Calculated properties

| crystal | system | functional | remark | result |
|---|---|---|---|---|
| amorphous SiO2 on amorphous InGaZnO4 (model 2) | O vacancy with added Cl (charge +1; 6.4 Å into the amorphous InGaZnO4 from the interface; nearest its centre are Cl at 0.0 Å, Ga at 2.3 Å and Ga at 2.5 Å) in a stack | PBEsol on HSE06 geometries | atoms' shifts narrowly missed their lab check; one small model of the interface; includes a wider rearrangement of the stack | initial-state Ga 2p binding-energy shift caused by the defect (one atom 3.0 Å from the defect's centre) 0.64 eV; initial-state O 1s binding-energy shift caused by the defect (one atom 3.2 Å from the defect's centre, the 3rd highest in value of 3 sorts there) -0.32 eV; initial-state O 1s binding-energy shift caused by the defect (one atom 3.2 Å from the defect's centre, the 2nd highest in value of 3 sorts there) 0.22 eV; initial-state O 1s binding-energy shift caused by the defect (one atom 3.2 Å from the defect's centre, the highest in value of 3 sorts there) 1.11 eV; initial-state O 1s binding-energy shift caused by the defect (one atom 3.3 Å from the defect's centre) 0.43 eV; initial-state O 1s binding-energy shift caused by the defect (one atom 3.4 Å from the defect's centre, the lower in value of 2 sorts there) 0.09 eV |
| a-Al2O3 on (-201)-oriented β-Ga2O3 | O vacancy (charge 0; 3.1 Å into the β-Ga2O3 from the interface; nearest its centre are Ga at 1.5 Å, Ga at 2.0 Å and Ga at 2.1 Å) in a stack | PBEsol on HSE06 geometries | atoms' shifts narrowly missed their lab check; one small model of the interface; the glass has partly ordered | initial-state Ga 2p binding-energy shift caused by the defect (one atom 1.5 Å from the defect's centre) -0.09 eV; initial-state Ga 2p binding-energy shift caused by the defect (one atom 2.0 Å from the defect's centre) 0.46 eV; initial-state Ga 2p binding-energy shift caused by the defect (one atom 2.1 Å from the defect's centre) 0.47 eV; initial-state O 1s binding-energy shift caused by the defect (one atom 2.6 Å from the defect's centre) 0.41 eV; initial-state O 1s binding-energy shift caused by the defect (mean over 3 atoms 2.8 Å from the defect's centre) 0.21 eV; initial-state O 1s binding-energy shift caused by the defect (one atom 2.9 Å from the defect's centre, the lower in value of 2 sorts there) -0.22 eV |
| bilayer of a-Al2O3 on top of a-InGaZnO4 | O vacancy with added S (charge +6; 2.3 Å into the amorphous InGaZnO4 from the interface; nearest its centre are S at 0.0 Å, O at 1.5 Å and O at 1.5 Å) in a stack | PBEsol on HSE06 geometries | atoms' shifts narrowly missed their lab check; one small model of the interface; includes a wider rearrangement of the stack; an unsure alignment; atoms move off their sites; the passivant doesn't stay bonded at the defect | initial-state Ga 2p binding-energy shift caused by the defect (one atom 2.7 Å from the defect's centre) 1.16 eV; initial-state Ga 2p binding-energy shift caused by the defect (one atom 3.0 Å from the defect's centre, the lower in value of 2 sorts there) 1.28 eV; initial-state Ga 2p binding-energy shift caused by the defect (one atom 3.0 Å from the defect's centre, the higher in value of 2 sorts there) 1.53 eV; initial-state Ga 2p binding-energy shift caused by the defect (one atom 3.2 Å from the defect's centre) 1.45 eV; initial-state O 1s binding-energy shift caused by the defect (one atom 3.2 Å from the defect's centre) 0.70 eV; initial-state O 1s binding-energy shift caused by the defect (one atom 3.5 Å from the defect's centre) 0.91 eV |